Calculated properties

r2SCAN+rVV10 gives an inhibitor layer of 1-hexene (bound by BuCHCH2 → C6H11* + ½ H2) on pristine Ru(0001) (inhibitor coverage 0.6 nm⁻² (molecules), 1.57 nm² cell) a mean surface-adsorbate C-Ru bond length of 2.14 Å, an average Bader partial charge of the largest surface-bound fragment of a molecule of -0.49 e and a supercell dipole moment change from the uninhibited surface, positive when the positive end points to the vacuum of 0.55 e Å.